DFT results

At the rev-vdW-DF2//r²SCAN+rVV10 level, the reaction OMe* + MoOCl4 → MoOCl4(OMe)* (bound by one of its O in the place of that OMe) on α-cristobalite SiO$_2$(101) with a surface OCH$_3$ density of 4.9 nm⁻² (in-plane cell area 1.63 nm²) (remark: not checked against measurements) shows a reaction energy (from the separated reactants to the adsorbed products) of -0.38 eV.

According to optB88-vdW//r²SCAN+rVV10, the reaction C4H9S* + H2O → BuSH + OH* at a full inhibitor layer of butanethiol (bound by BuSH + OH* → C4H9S* + H2O; 4.1 per nm²) on amorphous MoO$_3$ with an OH density of 4.1 nm⁻², as a model of native Mo oxide (in-plane cell area 1.46 nm²) (remark: r2SCAN+rVV10 missed its lab check on layers' densities and losses; one patch of a glass that a learned potential made) has a reaction energy (from the separated reactants to the separated products) of 0.36 eV.